Computed values

Ti2Nb2WRu3 (I4mm) / MACE-MPA-0 (machine-learned potential) / formation energy: -0.40 eV per atom
monoclinic Sc4As2SbSe (P2/m), (001) in-plane biaxial strain of +1.2% / PBEsol / density of states within about 0.2 eV of the Fermi level: 0.294 states/eV per atom / energy relative to the unstrained cell: 2.590 meV/atom / mean in-plane stress, positive in tension: 1.706 GPa
hexagonal Lu2MgB6 (P6_3/mmc) / r²SCAN+SOC (remark: doubtful: it includes the strain energy of another functional's geometry) / formation energy: -0.55 eV per atom
ZnO (Pm-3m) / r²SCAN / density: 7.247 g/cm³ / mean distance to the nearest neighbour: 2.296 Å / lattice constant a: 2.652 Å / mean distance from the Zn site to its 8 nearest neighbours: 2.296 Å [lab value: ZnO (zincite, P63mc): density = 5.675 g/cm³ (298 K, theoretical, from X-ray diffraction)]
Ag3AsO3 (R3c), -0.75% biaxial strain in the (0001) plane / LDA / theoretical band gap: 1.86 eV
tetragonal SeO3 (P-42_1c), at p = 4 GPa / r²SCAN+D3(BJ) (remark: doubtful) / hole mass (harmonic mean over directions): 6.048 m_e
monoclinic C6H6N2OS2 (P2_1), at p = 2 GPa / vdW-DF2 / theoretical band gap: 1.53 eV
orthorhombic CuBiBaSe3 (Cmcm) / B1WC / theoretical band gap: 1.98 eV
rhombohedral BSe (R-3m), at p = 4 GPa / PBEsol+D3 / mean electron effective mass: 0.32 electron masses
NaScS2 (R-3m), -3% uniaxial strain along [11-20] / QSGW / theoretical band gap: 3.55 eV
triclinic ordered Al0.75In0.25PS3Se (P1) / rVV10 / theoretical band gap: 2.02 eV
monoclinic In2AlCu3Rh6 (C2/m) / PET-OMat-S (machine-learned potential) / shear modulus (Hill average): 59.93 GPa / Young's modulus (Hill average): 160.9 GPa / Poisson's ratio (Hill average): 0.343 / longitudinal speed of sound in a polycrystal: 4.966 km/s / transverse speed of sound in a polycrystal: 2.428 km/s / elastic Debye temperature: 333.0 K
trigonal HfTa2Ge3C6 (P3m1) / HSE06 / density of states within about 0.4 eV of the Fermi level: 0.246 states/eV per atom
β-Ta2N, (0001) in-plane biaxial strain of +1.5%, no out-of-plane cell relaxation / r²SCAN / mean distance to the nearest neighbour: 2.167 Å / shortest distance from N to its first shell of neighbours: 2.163 Å / longest distance from N to its first shell of neighbours: 2.183 Å
rhombohedral Pb2ScNaO6 (R3) / r²SCAN / theoretical band gap: 1.31 eV
Cd3HfRh8 (P3m1) / MACE-MPA-0 (machine-learned potential) / formation energy: -0.20 eV per atom
cubic Al2La6NO (Fm-3m), (110) in-plane biaxial strain of -1% / r²SCAN / density: 5.949 g/cm³ / mean distance to the nearest neighbour: 2.711 Å / shortest distance from O to its first shell of neighbours: 2.523 Å / longest distance from O to its first shell of neighbours: 2.548 Å / strain normal to the (110) plane: 0.669 %
monoclinic Al4TiIr3 (P2/m) / r²SCAN / reflectance at 589 nm: 55.75 % / refractive index at 589 nm: 3.970 / extinction coefficient at 589 nm: 3.345 / refractive index at 193 nm: 1.994 / extinction coefficient at 193 nm: 1.991
trigonal H2Zn2O3 (P-3m1) / r²SCAN+D3(BJ) / volume: 8.5 Å³ per atom
CsCl-type ScAg, (001) in-plane biaxial strain of +1%, no out-of-plane cell relaxation / PBEsol / density of states within about 0.2 eV of the Fermi level: 0.865 states/eV per atom / mean Fermi velocity: 4.311 10⁵ m/s / energy relative to the unstrained cell: 2.083 meV/atom / mean in-plane stress, positive in tension: 1.803 GPa
tetragonal AgVZr2 (P4/mmm) / MACE-MPA-0 (machine-learned potential) / volume: 19.4 Å³ per atom
rhombohedral Al4RuNi2 (R3m) / PBEsol / volume: 13.4 Å³ per atom
Pt2Pd3Cu (P4/mmm) / PET-OMat-S (machine-learned potential) / volume: 14.8 Å³ per atom
trigonal Zn3Hg3SSe5 (P3m1), (0001) in-plane biaxial strain of +3.6% / GW (G0W0 from r²SCAN) / theoretical smallest direct gap: 0.413 eV